Computed values

[HSE06] hexagonal CsMgBr₃ (P6₃/mmc, no. 194), on the lattice of CsMgCl3: theoretical smallest direct gap = 5.613 eV
[DD-r²SCANH] tetragonal KHI₂ (I4/mcm, no. 140): theoretical smallest direct gap = 6.047 eV
[r2SCAN] rhombohedral AgRhSe₂ (R3m, no. 160): theoretical smallest direct gap = 0.394 eV
[HSE06] rock-salt BaO, +1.5% shear strain between [001] and [110]: theoretical smallest direct gap = 3.326 eV, energy relative to the unstrained cell = 0.406 meV/atom, shear stress = 0.554 GPa [measured: unstrained BaO (NaCl type, Fm-3m): smallest direct gap = 3.98 eV (single crystal, 2 K, direct gap at X point)]
[HSEsol] tetragonal PbCd₄Se₅ (I4̄, no. 82): theoretical smallest direct gap = 2.276 eV
[vdW-DF-cx] monoclinic ZrSe₃ (P2₁/m, no. 11): theoretical smallest direct gap = 0.631 eV
[GW (G0W0@PBEsol)] orthorhombic AgHS (Aem2, no. 39): theoretical smallest direct gap = 3.696 eV
[HSE06] wurtzite AlN (P6₃mc, no. 186), +1% uniaxial strain along [0001]: theoretical smallest direct gap = 5.627 eV [measured: unstrained AlN (P63mc): band gap = 6.0 eV (direct)]
[HSE06] NbRhSi (F-43m): theoretical smallest direct gap = 1.546 eV, hole mass (harmonic mean over directions) = 0.437 m_e
[HISS] 2H-WSe₂: theoretical smallest direct gap = 2.000 eV [measured: smallest direct gap = 1.71 eV (2H, 77 K, A exciton transition energy, exciton binding not added)]
[HSE06] trigonal CsKPbF₆ (P3m1, no. 156), -3% biaxial strain in the (0001) plane: theoretical smallest direct gap = 5.670 eV
[HSE06] cubic In₂Si₂O₇ (Fd3̄m, no. 227): theoretical smallest direct gap = 4.290 eV